{"formula": "MgCd4SeTe4", "sg": "Cm", "case": "(010) surface, 6.8 Å film", "xc": "PBEsol", "electron affinity [eV]": 3.8}
{"formula": "monoclinic TaGaOCl₄", "sg": "C2", "case": "two-dimensional structure, layer count 1", "xc": "r²SCAN+rVV10", "electron affinity [eV]": 5.0}